Simulation summary

[HSE06+D3] hexagonal TiCl2 [P63/mmc]: calculated lowest direct bandgap = 1.52 eV, mass density = 3.34 g cm⁻³, E_compound − E_competing phases = 82 meV atom⁻¹ [experiment: TiCl2 (P-3m1): density = 3.13 g/cm³ (298 K)]
[vdW-DF-cx] orthorhombic K4Pd2PoSe2S [Pmm2]: mass density = 4.61 g cm⁻³, E_compound − E_competing phases = 26 meV atom⁻¹